Simulation summary

According to vdW-DF-C09, the (110) surface of Mg2TiAu3 in P4/mmm (8.9 Å film) has a net magnetization of 0.17 Bohr magnetons per atom.
According to HSE06, a (110)-cut slab of Ni4Zn (around 12 Å thick, {210} surface in the parent cubic setting, substitutional Co on the outermost Ni sites) has a net magnetization of 0.77 Bohr magnetons per atom.
At the HSE06 level, the (100) FePtPdNi surface in No. 119 (film 3.8 angstroms in thickness) shows a net magnetization of 1.34 Bohr magnetons per atom.
According to r2SCAN, the (100) tetragonal Rh2CoSb surface (film 3.9 angstroms in thickness) has a net magnetization of 0.84 Bohr magnetons per atom.
According to PBEsol+SOC, GdNi2Pd2In in No. 44 has a net magnetization of 1.15 Bohr magnetons per atom.
According to r2SCAN, the (001) NaCl-type NpAs surface (film 5.7 angstroms in thickness) has a net magnetization of 2.00 Bohr magnetons per atom.
According to HISS, FeNb2O6 in C2/m has a net magnetization of 0.44 Bohr magnetons per atom.
According to rMS-RPBEl, Ba3ScTi2O9 in P-3m1 has a net magnetization of 0.00 Bohr magnetons per atom.